First-principles data

According to r²SCAN, hexagonal UCu5Sn (P6_3/mmc) has a net magnetic moment μ of 0.00 μ_B/atom.